Computed values

compound  system  functional  remark  quadrupole coupling C_Q of ²H [MHz]  field-gradient asymmetry η
glassy InGaZnO4  H atom (of a hydroxyl; nearest O at 0.971 and 2.20 Å; its O has Ga at 1.97 Å (which has 5 O), Ga at 2.09 Å (5 O), Zn at 2.35 Å (5 O)) at interstitial H (charge -1; as a hydroxyl; nearest metals Ga at 2.5 Å, Ga at 2.5 Å, Ga at 2.8 Å, Ga at 2.9 Å and In at 3.0 Å)  HSE06 on r²SCAN geometries  such values missed their lab check, which had only other elements; a learned potential made the glass; metals trap two of the electrons, and in HSE06 such forms are almost never as stable as charge +1; includes a lasting rearrangement of the glass  0.279  0.02